Simulation summary

When the second transition state (TS2) of In–As bond oxidation by H2O2 in water, In(OH)2(H2O)–AsH2 InAs model cluster (4 further explicit waters, etchant at 1 mol/L, multistep oxidation; at this point: 2 H transfers) is calculated with ωB97M-V/SMD//B3LYP-D4, the In–As(leaving group) Wiberg bond index is 0.60, the IAO partial charge of the central In is 1.44 e and the IAO partial charge of the leaving arsenic atom is 0.78 e.
When the fourth transition state in the aqueous oxidation of the In-As bond of In(OH)2(H2O)-AsH2 (a cluster model of InAs) by H2O2 (no further explicit waters, etchant at 1 mol/L, multistep oxidation; at this point: In-As breaks) is calculated with ωB97M-V/SMD//B3LYP-D4, the In–As(leaving group) Wiberg bond index is 0.25, the IAO partial charge of the central In is 1.56 e and the IAO partial charge of the leaving arsenic atom is 0.65 e.